Computed values

Compound  Space group  System  Method  Result  lab value
cubic Ca3Ni4Si4  I-43m  -  optB86b-vdW  DOS near E_F (about ±0.4 eV) 0.538 states/eV per atom  -
TaWMo2P4  P3m1  (11-20) surface, 6.4 Å film  PBEsol  vacuum work function 4.52 eV  -
orthorhombic InBr2(001) surface  Pnna  t_film = 10.3 Å  r2SCAN  calculated E_gap 2.91 eV  -
monoclinic Cd2Zn4STe5  Cm  -  PET-OMat-S (machine-learned potential)  shear modulus (VRH average) 18.88 GPa; Young's modulus (Voigt–Reuss–Hill average) 49.22 GPa; VRH Poisson's ratio 0.303; longitudinal acoustic velocity (polycrystalline average) 3.541 km/s; v_t (polycrystal) 1.882 km/s; Debye temperature derived from elastic moduli 201.5 K  -
B1 AgCl(001) surface  -  t_film = 10.9 Å  r2SCAN  CBM depth below vacuum 4.14 eV  AgCl (Fm-3m): electron affinity = 3 eV
trigonal MoZnInF6(11-20) surface  P312  t_film = 11.0 Å  r²SCAN+rVV10  CBM depth below vacuum 3.37 eV  -
TiVPtSe6  Cm  sheet, 2 layers  r²SCAN+D3(BJ)  calculated E_gap 0.00 eV  -
tetragonal La4PSe2S  I4/mmm  -  HSE12s  calculated E_gap 0.00 eV  -
orthorhombic Ti3Fe4P4  Immm  -  r2SCAN  unit-cell parameter a 3.550 Å; unit-cell parameter b 6.330 Å; c lattice constant 11.71 Å  -
orthorhombic TiCoAl(010) surface  Cmcm  t_film = 10.4 Å  HSE12  DOS near E_F (about ±0.2 eV) 0.330 states/eV per atom  -
tetragonal K2TlVSe4  I-42m  -  HSE06  calculated minimum direct band gap 2.194 eV  -
tetragonal Ti3Nb2(001) surface  I4/mmm  t_film = 21.8 Å  PBEsol  DOS near E_F (about ±0.2 eV) 1.665 states/eV per atom  -
cubic MnRhNiAl(110) surface  F-43m  t_film = 6.2 Å  r2SCAN  DOS near E_F (about ±0.2 eV) 0.535 states/eV per atom; spin polarisation near the Fermi level -20.60 %; maximum spin magnetic moment on a single atom 4.045 μ_B  -
C15 NbCo2  -  point defect Sn_Co, 1 of 16 replaced  HSE06  substitution energy E_sub -0.78 eV  -
Y2InAlN4  Pm  neutral Y vacancy (site 1 of 2), 32-atom cell  r2SCAN  calculated occupied-unoccupied gap 0.414 eV  -
tetragonal La2Ni4GeP3  P-4m2  point defect Sb_Ge, 1 of 4 replaced  r2SCAN  substitution energy E_sub 0.83 eV  -
orthorhombic MgCu2SiS2Se2(110) surface  Fmm2  t_film = 13.8 Å  PBEsol  calculated E_gap 1.03 eV  -
tetragonal RhCo8S8  I4/mmm  point defect Fe_Co, 1 of 16 replaced  SevenNet-0 (machine-learned potential)  substitution energy E_sub 0.15 eV  -
tetragonal PdCu4Zn5  P4/mmm  -  MACE-MPA-0 (machine-learned potential)  lowest Γ-point phonon frequency excluding acoustic modes (imaginary reported as negative) 62.25 cm-1  -
orthorhombic TiV2Si6  C222  point defect v_Si⁰ (next to 5 Si, 3 Ti and 2 V), supercell of 36 atoms  r2SCAN  DOS near E_F (about ±0.4 eV) 0.416 states/eV per atom  -
tetragonal ZrTiSn(100) surface  I4/mmm  t_film = 7.9 Å  PET-OMat-S (machine-learned potential)  surface formation energy 1.69 J/m²  -
Ta2V2CN3  P3m1  neutral C-on-N antisite (site 1 of 3), 32-atom cell  PBEsol  DOS near E_F (about ±0.4 eV) 0.682 states/eV per atom  -
trigonal In5BN3P3  P3m1  -  PBEsol  elastic stiffness constant C33 217.5 GPa; elastic stiffness constant C44 30.01 GPa; VRH Poisson's ratio 0.333  -
TmPtSb  F-43m  (110) surface, 4.6 Å film  PBEsol  magnetic moment 0.48 μB/atom  -